r2SCAN run on CrTi2O6 (space group Cmmm) (remark: the magnetic order is undecided) finished: net moment = 0.22 μB per atom